Calculated properties

1. MgPSe3 (space group R-3, rhombohedral), sheet, 2 layers: r2SCAN+rVV10 electron effective mass m* 0.42 m0
2. InGaAlP3 (space group Cc), neutral P-on-Al antisite, 36-atom cell: HSE theoretical width of the largest electronic gap close to EF 0.944 eV, theoretical energy separation between the highest filled and lowest empty states 0.763 eV
3. (11-20) SrLaCu2Sb2 surface (space group P-3m1, trigonal), 6.6 Å film: SG4 electron work function 3.24 eV
4. 4H-ZnS (space group P63mc), V substituting for Zn (site 2 of 2), 1 in 16: HSE theoretical energy separation between the highest filled and lowest empty states 0.431 eV, net spin magnetisation per cell 3 μB, maximum spin magnetic moment on a single atom 2.536 μB
5. RbAg3Br6 (space group P1, triclinic), neutral Br-site vacancy (site 1 of 6), 30-atom cell: GGA-PBEsol average outward relaxation of the first-neighbor shell around the defect -0.014 angstrom, maximum host-atom displacement 0.447 angstrom
6. ScZrP2 (space group R-3m, rhombohedral), Hf dopant on a Zr site, 1 in 7: r2SCAN+SOC (remark: doubtful: it includes the strain energy of another functional's geometry) substitution energy 0.23 eV
7. Cu2CdSnBi2 (space group P-4m2): GGA-PBEsol volume per atom 22.9 Å³/atom
8. Mo3VSe8 (space group Pmm2, orthorhombic): GFN1-xTB (tight binding) (remark: doubtful: it relaxed to a cell whose proportions differ from the given one's by over 8%) mean density of states in a window of roughly ±0.4 eV centred on EF 0.539 states/eV per atom
9. Mg7AgSi4 (space group P-1, triclinic), close pair: r²SCAN closest separation of the Ag atom pair 2.915 angstrom
10. NbMo2Al8 (space group C2/m), (100) surface, 9.1 Å film: HSE theoretical energy gap 0.00 eV
11. Ti4Al3 (space group Cmmm, orthorhombic), neutral Al-site vacancy, 28-atom cell: HSE mean density of states in a window of roughly ±0.4 eV centred on EF 0.506 states/eV per atom
12. Fe5B2 (space group Cmmm, orthorhombic): GGA-PBEsol formation energy -0.24 eV per atom
13. CaPdNiAl5 (space group Imm2, orthorhombic): r²SCAN mean density of states in a window of roughly ±0.2 eV centred on EF 0.317 states/eV per atom
14. HfZr3N4 (space group P4/mmm, tetragonal), O dopant on a N site (next to 6 Zr), 1 in 16: HSE substitution energy -1.24 eV
15. (11-20) Zr4CN3 surface (space group P-3m1, trigonal), 6.4 Å film: r²SCAN mean density of states in a window of roughly ±0.2 eV centred on EF 0.579 states/eV per atom
16. YAlO3 (space group Pmc2_1, orthorhombic): vdW-DF (remark: doubtful) hole effective mass (harmonic mean over directions) 1.020 m0